1. interstitial H in amorphous Sn-Zn oxide (Sn:Zn = 1:2), mean over O sites bonded to 3 Zn: DFT-r2SCAN (remark: a learned potential made the glass; not checked against measurements) relative site energy versus the average O site (q = +1) -0.55 eV